DFT results

Compound & Space group & Theory & Result \\
\hline
Zr$_{4}$CS & C2/m & r²SCAN & Fermi-level DOS projected onto Zr 4d orbitals (per eV per Zr atom) 0.52; Fermi-level DOS projected onto C 2p orbitals (per eV per C atom) 0.075; Fermi-level DOS projected onto S 3p orbitals (per eV per S atom) 0.048 \\
(O$_{2}$)RhF$_{5}$ & C2/m & r2SCAN+rVV10 & Fermi-level DOS projected onto Rh 4d orbitals (per eV per Rh atom) 2.00; Fermi-level DOS projected onto O 2p orbitals (per eV per O atom) 0.99; Fermi-level DOS projected onto F 2p orbitals (per eV per F atom) 0.37 \\
La$_{2}$AgO & Cmcm & r²SCAN & Fermi-level DOS projected onto La 5d orbitals (per eV per La atom) 0.89; Fermi-level DOS projected onto La 4f orbitals (per eV per La atom) 0.13; Fermi-level DOS projected onto Ag 4d orbitals (per eV per Ag atom) 0.030; Fermi-level DOS projected onto O 2p orbitals (per eV per O atom) 0.073 \\
Ba$_{6}$Au$_{2}$Ga & Fmmm & r2SCAN+rVV10 & Fermi-level DOS projected onto Ba 5d orbitals (per eV per Ba atom) 0.74; Fermi-level DOS projected onto Au 5d orbitals (per eV per Au atom) 0.052; Fermi-level DOS projected onto Ga 4s orbitals (per eV per Ga atom) 0.027; Fermi-level DOS projected onto Ga 4p orbitals (per eV per Ga atom) 0.60 \\
Sr$_{6}$PdN & C2/m & r2SCAN+rVV10 & Fermi-level DOS projected onto Sr 4d orbitals (per eV per Sr atom) 0.55; Fermi-level DOS projected onto Pd 4d orbitals (per eV per Pd atom) 0.035; Fermi-level DOS projected onto N 2p orbitals (per eV per N atom) 0.15 \\
Zr4PtSi & P4/mcc & r²SCAN & Fermi-level DOS projected onto Zr 4d orbitals (per eV per Zr atom) 0.76; Fermi-level DOS projected onto Pt 5d orbitals (per eV per Pt atom) 0.13; Fermi-level DOS projected onto Si 3p orbitals (per eV per Si atom) 0.12 \\
FeRuAl2 & I4/mmm & r²SCAN & Fermi-level DOS projected onto Fe 3d orbitals (per eV per Fe atom) 1.48; Fermi-level DOS projected onto Ru 4d orbitals (per eV per Ru atom) 0.78; Fermi-level DOS projected onto Al 3p orbitals (per eV per Al atom) 0.12 \\
NdMnSi & P4/nmm & r²SCAN & Fermi-level DOS projected onto Nd 5d orbitals (per eV per Nd atom) 0.22; Fermi-level DOS projected onto Mn 3d orbitals (per eV per Mn atom) 0.21; Fermi-level DOS projected onto Si 3p orbitals (per eV per Si atom) 0.060 \\
strontium monofluoride & P4/nmm & r2SCAN+rVV10 & Fermi-level DOS projected onto Sr 4d orbitals (per eV per Sr atom) 0.31; Fermi-level DOS projected onto F 2p orbitals (per eV per F atom) 0.011 \\
Ni$_{2}$Pd$_{3}$Zn & Cmmm & r²SCAN & Fermi-level DOS projected onto Ni 3d orbitals (per eV per Ni atom) 0.94; Fermi-level DOS projected onto Pd 4d orbitals (per eV per Pd atom) 0.22; Fermi-level DOS projected onto Zn 3d orbitals (per eV per Zn atom) 0.006 \\
Sc$_{4}$CN & C2/m & r²SCAN & Fermi-level DOS projected onto Sc 3d orbitals (per eV per Sc atom) 0.65; Fermi-level DOS projected onto C 2p orbitals (per eV per C atom) 0.036; Fermi-level DOS projected onto N 2p orbitals (per eV per N atom) 0.018 \\
Sr$_{5}$Zn$_{3}$ & P4/mmm & r²SCAN & Fermi-level DOS projected onto Sr 4d orbitals (per eV per Sr atom) 0.67; Fermi-level DOS projected onto Zn 3d orbitals (per eV per Zn atom) 0.005 \\